Computed values

compound & system & functional & remark & ΔΔE_TS (covered − clean, each vs. gas phase) [eV] \\
\hline
breakup of surface-bound Rh(PF$_{3}$) into surface-bound Rh and PF$_{3}$ fragments on (111)-oriented rhodium predosed with phosphorus to a surface density of 6.0 atoms/nm² & 1.01 nm² cell & RPBE//rev-vdW-DF2 & the barrier may be too high, as the path starts above the reactants' lowest state; the clean surface's value is doubtful & -0.22 \\
MoOF$_{4}$* → MoOF$_{3}$* + F* on Mo(110) already carrying 10.7 × 10¹⁴ CO/cm² & 1.12 nm² cell & r²SCAN+rVV10//rev-vdW-DF2 & the same calculation in rev-vdW-DF2 missed its lab check on clean surfaces' barriers; it binds differently on the clean surface & 3.03 \\
reaction Ni(CH2CHCH2)(Cp)* + H* → Ni(CH2CHCH2)* + CpH* on Ni/Si-terminated NiSi(111) precovered with 2.6 H per nm² & 1.16 nm² cell & rev-vdW-DF2 & this method missed its lab check on clean surfaces' barriers; the layer rearranges into a higher form than its reference, and a lower one may exist; the clean surface's value is doubtful; the clean surface was searched harder than the layer; DFT didn't follow the whole path; it binds differently on the clean surface & 0.36 \\
reaction Ru(Me-amd)2(CO)2* → Ru(Me-amd)2(CO)* + CO* on Al-terminated RuAl(100) precovered with 1.9 Me-amd per nm² & 1.61 nm² cell, Me-amd: N,N'-dimethylacetamidinate & RPBE//rev-vdW-DF2 & DFT didn't follow the whole path & 1.70 \\
the reaction Al(CH3)3* → Al(CH3)2* + CH3* on Al/Ni-terminated NiAl(110) precovered with 1.2 iPr-dad per nm² & 1.64 nm² cell, iPr-dad: 1,4-diisopropyl-1,4-diazabutadiene & optB88-vdW//rev-vdW-DF2 & the same calculation in rev-vdW-DF2 missed its lab check on clean surfaces' barriers; the clean surface's cell may differ in width & -0.14 \\
the reaction TiI* → Ti* + I* on Al-terminated Al3Ti(110) precovered with 10.7 C per nm² & 1.4 nm² cell & optB88-vdW//rev-vdW-DF2 & the same calculation in rev-vdW-DF2 missed its lab check on clean surfaces' barriers; the layer has a lower arrangement that the search missed; the surface itself rearranges; may include a further rebuilding of the surface & -2.93 \\
(CH₃)₂NNH₂(a) → N(CH₃)₂(a) + NH₂(a) on Ir(111) precovered with 2.9 × 10¹⁴ CH₂CHCH₂/cm² & lateral cell area: 1.03 nm² & RPBE//rev-vdW-DF2 & the layer rearranges into a higher form than its reference, and a lower one may exist & 1.54 \\
the reaction PtCl2(CO)2* → PtCl2(CO)* + CO* on Si-terminated PtSi(011) (axes b < a < c) precovered with 2.5 H per nm² & 1.58 nm² cell & r²SCAN+rVV10//rev-vdW-DF2 & the same calculation in rev-vdW-DF2 missed its lab check on clean surfaces' barriers; a lower path, on which other bonds change too, may exist; the clean surface's value is doubtful & 0.11 \\
reaction Si3H8* → SiH3SiH2* + SiH3* on Si-terminated IrSi(011) (axes b < a < c) precovered with 8.9 Cl per nm² & 1.57 nm² cell & r²SCAN+rVV10//rev-vdW-DF2 & the same calculation in rev-vdW-DF2 missed its lab check on clean surfaces' barriers; only an estimate, as no saddle converged; it binds differently on the clean surface; the clean surface's value is doubtful & 3.30 \\
elementary step Si$_{2}$H$_{6}$* → SiH$_{3}$SiH$_{2}$* + H* on the Si termination of tetragonal WSi$_{2}$(112) at 16.9 nm⁻² F precoverage & 1.24 nm² cell & RPBE//rev-vdW-DF2 & the layer has a lower arrangement that the search missed; the surface itself rearranges; counts from the reactant's rearranged layer; the top may be too high, as its layer is in a higher form than the reactant's; may include a further rebuilding of the surface; it binds differently on the clean surface & 1.78 \\
the reaction Ru(C2H5)Cp(CO)2* → Ru(C2H4)Cp(CO)2* + H* on Ru(10-15) precovered with 11.8 H per nm² & 1.69 nm² cell & rev-vdW-DF2 & this method missed its lab check on clean surfaces' barriers; the barrier may be too high, as the path starts above the reactants' lowest state; it binds differently on the clean surface & 1.56 \\
MoSi$_{2}$(112) surface reaction MoF$_{6}$* → MoF$_{5}$* + F* (tetragonal structure, Si-terminated slab, 7.3 at./nm² of preadsorbed F) & 1.24 nm² cell & optB88-vdW//rev-vdW-DF2 & the same calculation in rev-vdW-DF2 missed its lab check on clean surfaces' barriers; the surface itself rearranges; the layer rearranges into a higher form than its reference, and a lower one may exist; may include a further rebuilding of the surface; the saddle is mainly another motion than the bond's breaking; the clean surface's value is doubtful & 1.49 \\
Al(CH$_{3}$)$_{3}$* ⟶ Al(CH$_{3}$)$_{2}$* + CH$_{3}$* on Al/Co-terminated CoAl(110) with an Cl areal density of 6.6 atoms per nm² & 0.91 nm² cell & r²SCAN+rVV10//rev-vdW-DF2 & the same calculation in rev-vdW-DF2 missed its lab check on clean surfaces' barriers; the saddle has no imaginary mode on a rigid slab; the energy of spin polarization is rev-vdW-DF2's; the layer rearranges into a higher form than its reference, and a lower one may exist; the slab's lower magnetic state isn't used; it binds differently on the clean surface; DFT didn't follow the whole path; the clean surface's value is doubtful & 1.20 \\
the reaction SiO* → O* + Si* on Si-terminated Mo3Si(110) precovered with 11.8 O per nm² & 1.35 nm² cell & optB88-vdW//rev-vdW-DF2 & the same calculation in rev-vdW-DF2 missed its lab check on clean surfaces' barriers; the layer has a lower arrangement that the search missed; the barrier may be too high, as the path starts above the reactants' lowest state; the saddle has no imaginary mode on a rigid slab; the surface itself rearranges; the layer rearranges into a higher form than its reference, and a lower one may exist & 1.05 \\
reaction AlI3* → AlI2* + I* on Al/Sc-terminated Al3Sc(111) precovered with 2.5 (MeCp) per nm² & 2.03 nm² cell & RPBE//rev-vdW-DF2 & the surface itself rearranges; may include a further rebuilding of the surface; the clean surface's cell may differ in width & 1.62 \\
the reaction SiH2I2* → SiH2I* + I* on Si-terminated MnP-type RhSi(011) (axes b < a < c) precovered with 12.6 Si per nm² & 1.58 nm² cell & optB88-vdW//rev-vdW-DF2 & the same calculation in rev-vdW-DF2 missed its lab check on clean surfaces' barriers; the search may have missed a lower arrangement of the layer; it binds differently on the clean surface & -0.11 \\